At the r²SCAN+U level, BaCoLaNbO6 in P1, No. 1 shows an electric field gradient Vzz at Ba of -7.14 ×10²¹ V/m², a ηQ(Ba) of 0.33, a Ba quadrupolar coupling constant CQ (absolute value) of 40.7 MHz, a highest Ba NQR frequency of 20.7 MHz, an electric field gradient Vzz at La of -10.2 ×10²¹ V/m² and a ηQ(La) of 0.22. At the HSE06 level, Ra2HfSe2S2 in I4/mmm shows a calculated direct gap Eg^dir of 1.49 eV, a calculated band gap including spin-orbit coupling of 1.34 eV and a calculated direct gap Eg,dir with spin-orbit coupling included of 1.34 eV. At the r²SCAN level, monoclinic CoGe shows an interband contribution to ε2 at 0.5 eV of 26, an interband contribution to ε2 at 0.75 eV of 20, an interband contribution to ε2 at 1 eV of 19, an interband contribution to ε2 at 1.25 eV of 22, an interband contribution to ε2 at 1.5 eV of 21 and an interband contribution to ε2 at 2 eV of 15. At the r²SCAN+rVV10 level, Rb4S8ScU3 in R-3m, No. 166 shows a DOS at EF of 0.18 per eV per atom. At the r²SCAN level, Ga4PdPt3Y2 in P-4m2, No. 115 (remark: metallic, and in good metals electrons carry most of the heat) shows a K/G of 5.64, a P-wave velocity VP of 4.01 km s⁻¹, a transverse acoustic velocity of 1.52 km s⁻¹, an average sound velocity of 1.72 km s⁻¹, a Debye temperature of 195 K and a minimum lattice contribution to the thermal conductivity of 0.56 W/mK. According to r²SCAN, HfCoNiCu in Pmmm has a number of electrons in occupied 5d states per Hf atom of 3.3, an occupied Hf 5d band centre relative to EF of -3.68 eV, a number of electrons in occupied 3d states per Co atom of 8.0, an occupied Co 3d band centre relative to EF of -2.08 eV, a number of electrons in occupied 3d states per Ni atom of 8.9 and an occupied Ni 3d band centre relative to EF of -2.66 eV. At the r²SCAN+rVV10 level, GeI6ScTl in P312, No. 149 shows a number of electrons in occupied 4p states per Ge atom of 1.9, a number of electrons in occupied 5p states per I atom of 5.3 and a mean energy of the filled iodine 5p states measured from the valence band edge of -1.88 eV. According to r²SCAN, B2NiW in Pnma, No. 62 has a formation enthalpy of -0.34 eV atom⁻¹. At the r²SCAN level, BaPdAu in P-6m2 shows a G of 18.6 GPa, an elastic modulus (E) of 50.1 GPa, a Poisson ratio (ν) of 0.35, a volumetric mass density of 8.94 g/cc, a B of 52.3 GPa and an AU of 0.56. According to r²SCAN, NiPd5Zn6 in Cmmm, No. 65 has a DOS at EF of 0.22 per eV per atom. According to r²SCAN+rVV10, C12H14N6Ni in P-1, No. 2 has an average Bader charge of Ni of 0.79 e, an average Bader charge of C of 0.32 e, an average Bader charge of N of -1.37 e and an average Bader charge of H of 0.25 e. At the r²SCAN level, O7TaY3 in P1, No. 1 shows an average atomic basin volume of yttrium from Bader analysis of 12.7 Å³, an average atomic basin volume of tantalum from Bader analysis of 9.7 Å³ and an average atomic basin volume of oxygen from Bader analysis of 14.5 Å³. At the r²SCAN level, ordered ScZr0.5Ti0.5N2 in P2/m, No. 10 shows a resistivity × MFP, worst axis of 12.1 ×10⁻¹⁶ Ω m². At the r²SCAN level, Fe2IrRh6 in C2/m, No. 12 shows a volume per atom of 13.6 Å³/atom. At the r²SCAN level, Ir2LaMg3PtY2 in Amm2, No. 38 shows an interband contribution to ε2 at 3 eV of 13 and an interband contribution to ε2 at 5 eV of 6.4. At the r²SCAN level, NbNiSb in Pnma, No. 62 shows a DOS(EF) (with SOC) of 0.11 per eV per atom. According to r²SCAN+U, CeF6Fr3 in C2/m, No. 12 has an average Bader charge of Fr of 0.93 e, an average Bader charge of Ce of 2.29 e and an average Bader charge of F of -0.85 e. According to r²SCAN, Pd5Pt4Au in P4/mmm has an interband contribution to ε2 at 0.5 eV of 118, an interband contribution to ε2 at 0.75 eV of 65, an interband contribution to ε2 at 1 eV of 46, an interband contribution to ε2 at 1.25 eV of 37, an interband contribution to ε2 at 1.5 eV of 30 and an interband contribution to ε2 at 2 eV of 18. According to r²SCAN, Ag2AlAu4Ca in R-3m, No. 166 has a number of electrons in occupied 4d states per Ag atom of 9.9, an occupied Ag 4d band centre relative to EF of -4.76 eV, a number of electrons in occupied 5d states per Au atom of 9.7, an occupied Au 5d band centre relative to EF of -4.76 eV, a number of electrons in occupied 3p states per Al atom of 2.6 and an occupied Al 3p band centre relative to EF of -4.01 eV. According to r²SCAN+rVV10, CH3O4PZn in R-3, No. 148 has a number of electrons in occupied 3d states per Zn atom of 10, a mean energy of the filled zinc 3d states measured from the valence band edge of -3.81 eV, a number of electrons in occupied 1s states per H atom of 0.6, a mean energy of the filled hydrogen 1s states measured from the valence band edge of -5.71 eV, a number of electrons in occupied 2p states per C atom of 3.0 and a mean energy of the filled carbon 2p states measured from the valence band edge of -4.74 eV. According to r²SCAN, SrIn3 in Cmcm has a resistivity × MFP, worst axis of 26.9 ×10⁻¹⁶ Ω m². According to r²SCAN, FeRhPd2 in P4mm has a resistivity × MFP, worst axis of 18.1 ×10⁻¹⁶ Ω m² and a degree of spin polarization of the current of 17 %. At the r²SCAN level, HfNb5Ta4 in P4/mmm, No. 123 shows a DOS(EF) (with SOC) of 1.41 per eV per atom and a cohesive energy with SOC of 6.75 eV atom⁻¹. At the r²SCAN level, BiGa2Pt2 in I4/mmm, No. 139 shows a DOS(EF) (with SOC) of 0.40 per eV per atom. According to r²SCAN, Am2O2Pb in I4/mmm, No. 139 has an electric field gradient Vzz at Pb of -49.4 ×10²¹ V/m², a ηQ(Pb) of 0.00, an electric field gradient Vzz at O of -0.40 ×10²¹ V/m², a ηQ(O) of 0.00, an O quadrupolar coupling constant CQ (absolute value) of 0.249 MHz and a highest O NQR frequency of 0.075 MHz. At the r²SCAN level, MgNiPt2 in P4/mmm, No. 123 shows a total magnetic moment per atom of 0.00 μB/atom. At the r²SCAN+U level, Li2MnO4Sn in I-4m2, No. 119 shows a basal-plane hole effective mass of 3.0 m_e and a c-axis hole effective mass of 23 m_e. According to r²SCAN+rVV10, CTe2Ti2 in P-3m1, No. 164 has a ηQ(Te) of 0.00. At the r²SCAN level, Ga3NbZn3 in R-3m, No. 166 shows a number of electrons in occupied 4p states per Ga atom of 2.4 and an occupied Ga 4p band centre relative to EF of -4.24 eV. According to r²SCAN, CuGa2LaRh in P4/nmm, No. 129 has an interband contribution to ε2 at 0.5 eV of 74, an interband contribution to ε2 at 0.75 eV of 51, an interband contribution to ε2 at 1 eV of 38, an interband contribution to ε2 at 1.25 eV of 27, an interband contribution to ε2 at 1.5 eV of 19 and an interband contribution to ε2 at 2 eV of 14. At the r²SCAN level, BiO8S2Tl in R-3, No. 148 shows a conduction-band density-of-states effective mass of 2.9 m_e, a 300 K effective density of conduction-band states NC of 1.3e+20 cm^-3, an energy distance from the lowest conduction band to the next of 0.31 eV, a hole effective mass of 1.7 m_e, a mh* (DOS) of 2.7 m_e and a Nv at 300 K of 1.1e+20 cm^-3. According to r²SCAN, B2Ru5Sc2Zn in P4/mbm, No. 127 has a CIELAB lightness of 73, a colour parameter a* of 8, a b* of 0.00 and a C* of 8.